| formula | space group | functional | result |
|---|---|---|---|
| PdAuCoSn2 | P3m1 | HSE06 | E_form -0.1 eV/atom |
| CdIn2SiO6 | R3 | MACE-MPA-0+D3(BJ) (machine-learned potential) | average volume per atom 12 Å³/atom |
| Hf3NbRh2 | P4/mmm | PBEsol | resistivity–mean free path product in the basal plane 8.835 10⁻¹⁶ Ω m²; ρλ along the c-axis 30.27 10⁻¹⁶ Ω m²; Poisson's ratio (Voigt–Reuss–Hill average) 0.374 |
| ordered ZnCl1.5Br0.5 | Pmm2 | GLLB-SC | electron effective mass 0.40 m0 |